- amorphous In-Ga-O with In:Ga = 1:5, O atom (bonded to 1 In and 2 Ga; 3.24 Å from the defect) at interstitial H (charge +1; as a hydroxyl; nearest metals Ga at 2.3 Å, Ga at 2.5 Å, In at 2.8 Å, Ga at 2.8 Å and In at 3.3 Å): r2SCAN (remark: not checked against measurements; a learned potential made the glass; includes a lasting rearrangement of the glass; without the cell's charged background, about 0.2 eV higher per unit of positive charge; with the core hole its sign may differ) O 1s XPS binding energy shift (initial-state approximation) referenced to the mean of all O sites in the defect-free film 0.28 eV, initial-state O 1s core-level shift (CLS) from the same atom's binding energy in the pristine structure -0.07 eV
- amorphous Ga-Zn-O with Ga:Zn = 1:2, O atom (bonded to 1 Ga and 2 Zn; 3.48 Å from the defect) at an O vacancy holding two H (charge 0; as two H on metals; the missing O was bonded to 4 Zn; nearest metals Zn at 1.6 Å, Zn at 1.8 Å, Zn at 2.3 Å, Zn at 2.6 Å and Zn at 3.4 Å): r2SCAN (remark: not checked against measurements; a learned potential made the glass; with the core hole its sign may differ) O 1s XPS binding energy shift (initial-state approximation) referenced to the mean of all O sites in the defect-free film 0.08 eV, initial-state O 1s core-level shift (CLS) from the same atom's binding energy in the pristine structure -0.01 eV